Simulation summary

Within r²SCAN+rVV10, polar o-Hf0.5Zr0.5O2 with 12.5% of the cations replaced by Ti ((001) film, 0% biaxial strain, one Hf14Zr14Ti4O64 SQS, lowest-barrier unconstrained switching path found, 32 f.u.) (remark: not checked against measurements) is found to have a switching barrier of 32.7 meV per formula unit. The band of the Si-H stretch of SiH3 bonded to C (2 modes per cell) at the reacting site after the step Si2H6(g) → SiH3* + SiH3* (at the two atoms of one dimer (bare Si and bare C)) on otherwise H-covered Si(001)-2×1 (2.4 nm² cell) was studied in PBEsol (remark: not checked against measurements; the product may have lower forms), where its infrared intensity (per cell, field normal to the surface) equals 30 km/mol. An H atom (of a hydroxyl; nearest O at 0.973 and 2.21 Å; its O has Zn at 2.06 Å (which has 4 O), Zn at 2.15 Å (4 O), In at 2.25 Å (6 O)) at interstitial H (charge +1; as a hydroxyl; nearest metals Zn at 2.4 Å, Zn at 2.5 Å, In at 2.6 Å, Ga at 2.6 Å and Ga at 2.8 Å) in amorphous indium gallium zinc oxide with an atomic ratio of In:Ga:Zn = 4:1:1 was studied in r2SCAN (remark: such values missed their lab check, which had only other elements; a learned potential made the glass), where its quadrupole coupling C_Q of ²H equals 0.279 MHz and its field-gradient asymmetry η equals 0.02. F on O's site next to P on Si's site in HfSiO4 in I41/amd (charge +1, spin 1/2, about Cs symmetry, nucleus: O with 1 P at 1.54 Å and 2 Hf at 2.26 Å, 1.54 Å from the atom with the most spin) was studied in HSE06 (remark: this charge is never the stable one), where its principal ¹⁷O hyperfine value (smallest in size) equals -40.3 MHz, its principal ¹⁷O hyperfine value (middle in size) equals -42.1 MHz, its principal ¹⁷O hyperfine value (largest in size) equals -87.1 MHz and its core-polarization part of the isotropic ¹⁷O hyperfine coupling equals 10.8 MHz. Within HSE06, O_i at the SiO2/Al0.25Ga0.75N interface for both polarities of Al0.25Ga0.75N (0.3 Å into the amorphous SiO2 from interface 2, the N face, (000-1), of Al0.25Ga0.75N against SiO2, bonded to 1 Ga + 1 O + 1 Si at charge +2, bonded to 1 Ga + 1 Si at charge -2) (remark: one site in one model; the defect moves or rebonds away from this site; this method missed its lab check) is found to have an isotropic O-17 hyperfine coupling of the atom with the most spin (charge state +1) of -66.0 MHz. oxygen vacancy near the HfO2/GaN(0001) interface (GaN(0001)/a-HfO2, Ga face, interface 1, 3.7 Å into a-HfO2, site coordinated by 3 Hf) was studied in TASK (remark: one site in one model; one charge is only metastable; the glass itself may hold the carrier; includes a wider rearrangement of the stack; not converged with the cell's size; a lower structure may be missing; the same calculation in HSE06 missed its lab check), where its transition level above valence band of GaN (+2/+1) equals 3.51 eV. Within r²SCAN molecular dynamics, the recoil ejection of HfCl from the surface of amorphous HfO2 initially with 6.7 OH per nm², after 5.0 per nm² of the OH were replaced with Cl (HfCl launched outward along the surface normal with 13.25 eV, all its atoms at one velocity, 3 Hf-O and 2 Hf-Cl surface bonds, Hf 2.36 Å below the highest atom, 1.19 nm² cell at 0 K, single run, the outgoing fragment being the kicked atoms with any ligands still hanging on, minus any that broke away) (remark: may be off, as the trajectory didn't conserve energy well; a learned potential made the glass) is found to have a rise of the departing fragment (at 200.73 fs) of 3.51 Å and a rise of the departing fragment (at 265.23 fs) of 4.01 Å. Within HSE06 on r²SCAN geometries, Zn-site Cu at a perfect (undissociated) screw dislocation in ZnS (zinc sulfide) in #216 (Burgers vector 1/2⟨110⟩, line along ⟨110⟩, core structure: shuffle set, in the middle of a six-membered ring, one defect per 15.2 Å of line) (remark: the same calculation in r2SCAN missed its lab check in Si) is found to have a binding energy to the dislocation (positive if they attract, Fermi level 0.13 eV above the valence band) of 0.53 eV and a binding energy to the dislocation (positive if they attract, Fermi level 3.19 eV above the valence band) of 0.20 eV.